DFT results

rhombohedral CrW4(0001) [R-3m, rhombohedral], d_slab = 9.0 Å / r²SCAN+rVV10 / density of electronic states g(E) within roughly 0.2 eV on either side of the Fermi level: 0.896 states/eV per atom
monoclinic Ag2CO3(001), d_slab = 4.9 Å / PET-OMat-S (machine-learned potential) / γ_surf: 0.3 J/m²